Computed values

At the PBE+D3(BJ) level, Sb substituting for Se in TaWS3Se (P3m1) (1 in 4) (remark: doubtful) shows a mean density of states in a window of roughly ±0.4 eV centred on EF of 0.497 states/eV per atom.

At the PBE+D3(BJ) level, As substituting for S (site 2 of 3) in TaPtS3Se (P3m1) (1 in 12) shows an a-axis length of 3.486 Å, a c-axis lattice parameter of 10.84 Å, an average nearest-neighbor distance at the 3-coordinate dopant site of 2.473 Å and a per-atom volume change ΔV/V0 of -0.711 %.

According to GGA-PBE, a film, in (001) orientation, of Fe (approximately 7 Å thick, with Mn on the outermost Fe sites) has a calculated band gap of 0.00 eV.

At the LDA level, vanadium incorporated on the W sublattice in WMoSe2Te2 (P3m1, no. 156) (1 of 4 replaced) shows a calculated widest DOS gap near the Fermi level EF of 0.368 eV and a calculated ε(lowest unoccupied) − ε(highest occupied) of 0.000 eV.

According to GGA-PBEsol, N_C (site 1 of 5) in Hf3Ta3BC5 (P1, no. 1) (1 of 15 replaced) has a substitution energy of -1.42 eV.

At the GW (G0W0 from PBEsol) level, TiZrSnSiO8 (P-1, no. 2) shows a calculated band gap of 3.36 eV.

At the PW91 level, the (110) surface of galena (PbS) (Fm-3m) (10.6 Å film) (remark: doubtful: it includes the strain energy of another functional's geometry) shows a surface energy σ of 0.48 J/m².

At the GGA-PBEsol level, Cd substituting for Mg in MgHfB4 (Pmmm) (1 in 4) shows a mean density of states in a window of roughly ±0.4 eV centred on EF of 0.202 states/eV per atom.